Formula  Symmetry  System  Theory  Remark  Result
Ga2Y4O9  P2_1/c, no. 14  -  Boltzmann equation in r2SCAN  -  share of the lattice thermal conductivity that is tunnelling between modes at 300 K by the Boltzmann equation in r2SCAN 32.04 %; mean width of the phonons, as a share of their frequency, at 300 K by the Boltzmann equation in r2SCAN 3.76 %
BeLi2SiS4  Pc, no. 7  -  r2SCAN+rVV10  -  calculated band gap 4.05 eV
ordered Sr0.5Ca0.5P  P-62m, no. 189  (11-22) slab  r2SCAN  may be polar  surface energy 0.86 J/m²
LaTe3  Cmcm, no. 63  -  r2SCAN  -  plasma frequency along a 6.93 eV; plasma frequency along b 0.43 eV; plasma frequency along c 6.99 eV
GaGeSe  R-3m, no. 166  -  vdW-DF3-opt2  -  magnetic moment 0.00 μB per atom
Pd3Rh2  R-3m, no. 166  -  PBEsol  -  formation energy 0.02 eV per atom
In2Ca3O6  Pmc2_1, no. 26  -  r2SCAN  -  volume 13.3 Å³ per atom
Y4N3  R-3m, no. 166  (0001) slab  r2SCAN  -  work function 4.33 eV